Calculated properties

We ran r2SCAN on La$_{3}$Ag (space group P4/mmm) and found that its density ρ is 6.830 g/cm^3, its average nearest-neighbor distance ⟨d$_{NN}$⟩ is 3.389 Å, its length of lattice vector a is 3.803 Å, its lattice constant c is 8.818 Å and its average distance from the Ag site to its 8 nearest neighbors is 3.293 Å. We ran r2SCAN on Al$_{7}$PAs$_{5}$Sb (space group R3m) and found that its density ρ is 3.630 g/cm^3, its average nearest-neighbor distance ⟨d$_{NN}$⟩ is 2.454 Å, its length of lattice vector a is 4.043 Å and its average distance from the Al site to its 4 nearest neighbors is 2.479 Å. We ran r2SCAN on CdB2ZrS3O3 (space group P1) and found that its density ρ is 3.565 g/cm^3, its average nearest-neighbor distance ⟨d$_{NN}$⟩ is 1.677 Å, its length of lattice vector a is 5.594 Å, its lattice constant b is 5.686 Å, its lattice constant c is 6.646 Å and its average distance from the Cd site to its 12 nearest neighbors is 3.112 Å. When In$_{3}$B$_{2}$P$_{2}$As$_{3}$ (space group R3m) is calculated with r2SCAN, the density ρ is 5.056 g/cm^3, the average nearest-neighbor distance ⟨d$_{NN}$⟩ is 2.273 Å, the length of lattice vector a is 3.891 Å, the lattice constant c is 49.04 Å and the average distance from the B site to its 4 nearest neighbors is 2.244 Å. When NiPt2Rh (space group P4/mmm) is calculated with r2SCAN, the density ρ is 16.50 g/cm^3, the average nearest-neighbor distance ⟨d$_{NN}$⟩ is 2.697 Å, the average distance from Ni to its 12 nearest neighbors is 2.698 Å and the average distance from Pt to its 12 nearest neighbors is 2.698 Å. We ran HSE06 on NiZrF$_{6}$ (space group Fm-3m) ((001) plane strained biaxially by +1.5%) and found that its density ρ is 3.312 g/cm^3, its average nearest-neighbor distance ⟨d$_{NN}$⟩ is 2.006 Å, its d$_{min}$(Zr–first shell) is 2.006 Å, its longest Zr bond length in the first coordination shell is 2.020 Å and its out-of-plane strain ε$_{⊥}$ for the (001) orientation is -0.411 %. We ran PBEsol on BaZnAsH (space group P4/nmm) and found that its density ρ is 5.686 g/cm^3, its average nearest-neighbor distance ⟨d$_{NN}$⟩ is 2.586 Å, its length of lattice vector a is 4.200 Å, its lattice constant c is 9.225 Å and its average distance from the Zn site to its 4 nearest neighbors is 2.572 Å. When Cu$_{3}$Al$_{5}$ (space group P-6m2) is calculated with r2SCAN, the density ρ is 4.837 g/cm^3, the average nearest-neighbor distance ⟨d$_{NN}$⟩ is 2.600 Å, the length of lattice vector a is 2.759 Å, the lattice constant c is 16.95 Å and the average distance from the Cu site to its 12 nearest neighbors is 2.670 Å. When ZnMgS$_{2}$ (space group P4/mmm) is calculated with HSE06, the density ρ is 3.767 g/cm^3, the average nearest-neighbor distance ⟨d$_{NN}$⟩ is 2.568 Å, the length of lattice vector a is 3.632 Å, the lattice constant c is 5.139 Å and the average distance from the Zn site to its 6 nearest neighbors is 2.569 Å. We ran r2SCAN on KAgC2 (space group P4/mmm) and found that its density ρ is 2.965 g/cm^3, its average nearest-neighbor distance ⟨d$_{NN}$⟩ is 1.895 Å and its average distance from Ag to its 2 nearest neighbors is 2.028 Å. We ran r2SCAN on CsRbLiGaH$_{6}$ (space group P3m1) and found that its density ρ is 3.253 g/cm^3, its average nearest-neighbor distance ⟨d$_{NN}$⟩ is 2.043 Å, its length of lattice vector a is 6.034 Å, its lattice constant c is 4.874 Å and its average distance from the Ga site to its 6 nearest neighbors is 1.774 Å. We ran r2SCAN on Mg$_{2}$GeO$_{4}$ (space group Fd-3m) ((001) plane strained biaxially by +1%) and found that its density ρ is 4.334 g/cm^3, its average nearest-neighbor distance ⟨d$_{NN}$⟩ is 1.864 Å, its d$_{min}$(Ge–first shell) is 1.787 Å, its longest Ge bond length in the first coordination shell is 1.787 Å and its out-of-plane strain ε$_{⊥}$ for the (001) orientation is -0.797 %. Experimentally, unstrained Mg2GeO4 (spinel, Fd-3m) has a density of 4.389 g/cm³ (single crystal, 298 K).